Calculated properties

Compound  Space group  System  Functional  Result
Ba3Ca2Si2N6  C2/c  Si vacancy  r²SCAN with HSE06 band edges  (2-/4-) transition level above the valence band 2.14 eV; (2-/4-) transition level below the conduction band 0.49 eV
rock-salt PbTe  -  substitutional F on the Te site (F_{Te}), growth conditions giving the lowest defect formation energy  r²SCAN+rVV10 with HSE06 band edges  formation energy for EF in the middle of the band gap 1.01 eV